Computed values

Within r²SCAN, Al₂Ti₄CN (P-3m1) is found to have a real permittivity ε′ at 633 nm of 6.8 and an imaginary part of the dielectric function at 633 nm of 15.
Pd4Au3Sn2 (C2/m) was studied in r²SCAN, where its real permittivity ε′ at 633 nm equals -6.3 and its imaginary part of the dielectric function at 633 nm equals 11.
Ga₄Zn₃Ba (P4/mmm) was studied in r²SCAN, where its real permittivity ε′ at 633 nm equals -6.0 and its imaginary part of the dielectric function at 633 nm equals 17.
GdSiI (P-3m1) was studied in r²SCAN+rVV10, where its real permittivity ε′ at 633 nm equals 2.3 and its imaginary part of the dielectric function at 633 nm equals 4.4.
Ba2PdPt3Zn4 (P-4m2) was studied in r²SCAN, where its real permittivity ε′ at 633 nm equals -6.7 and its imaginary part of the dielectric function at 633 nm equals 15.
Within r²SCAN, AlCr₈V₃ (P3m1) is found to have a real permittivity ε′ at 633 nm of 8.4 and an imaginary part of the dielectric function at 633 nm of 39.
Within r²SCAN, Sr2Rh3AgSn4 (P-4m2) is found to have a real permittivity ε′ at 633 nm of -6.6 and an imaginary part of the dielectric function at 633 nm of 11.
Within r²SCAN, Ag₃Ca₂Sr (P4/mmm) is found to have a real permittivity ε′ at 633 nm of -3.5 and an imaginary part of the dielectric function at 633 nm of 10.